DFT results

| crystal | space group | case | functional | result |
|---|---|---|---|---|
| SnZrO4 | Cmmm | temperature: 300, carriers: electrons, doping: 19 | r2SCAN | thermoelectric power factor (PF) anisotropy ratio, best/worst axis, with electron doping optimised for the best axis (AMSET, T = 300 K) 1.3; peak n-type ZT at 300 K with an assumed lattice thermal conductivity 0.12; deformation potential constant E1 for electrons 5.0 eV; electronic dielectric constant supplied to AMSET 4.3; static permittivity entered in the AMSET transport calculation 18.4; effective POP energy 73 meV |
| ilmenite-type LiAsO3 | R-3 | temperature: 300, carriers: electrons, doping: 19 | r2SCAN | thermoelectric power factor (PF) anisotropy ratio, best/worst axis, with electron doping optimised for the best axis (AMSET, T = 300 K) 1.6; peak n-type ZT at 300 K with an assumed lattice thermal conductivity 0.10; deformation potential constant E1 for electrons 8.6 eV; electronic dielectric constant supplied to AMSET 3.4 |
| calcite LuBO3 | R-3c | temperature: 300, carriers: electrons, doping: 19 | r2SCAN | thermoelectric power factor (PF) anisotropy ratio, best/worst axis, with electron doping optimised for the best axis (AMSET, T = 300 K) 1.0; peak n-type ZT at 300 K with an assumed lattice thermal conductivity 0.08; deformation potential constant E1 for electrons 5.1 eV; electronic dielectric constant supplied to AMSET 3.3; static permittivity entered in the AMSET transport calculation 11.8; effective POP energy 49 meV |
| SrNaP | P-62m | temperature: 300, carriers: electrons, doping: 19 | r2SCAN | thermoelectric power factor (PF) anisotropy ratio, best/worst axis, with electron doping optimised for the best axis (AMSET, T = 300 K) 4.8; peak n-type ZT at 300 K with an assumed lattice thermal conductivity 0.15; deformation potential constant E1 for electrons 2.6 eV; electronic dielectric constant supplied to AMSET 6.7; static permittivity entered in the AMSET transport calculation 15.7 |
| ordered BeTe0.75Se0.25 | P-4m2 | temperature: 300, carriers: electrons, doping: 19 | r2SCAN | thermoelectric power factor (PF) anisotropy ratio, best/worst axis, with electron doping optimised for the best axis (AMSET, T = 300 K) 1.7; peak n-type ZT at 300 K with an assumed lattice thermal conductivity 0.18; deformation potential constant E1 for electrons 1.9 eV; electronic dielectric constant supplied to AMSET 6.6 |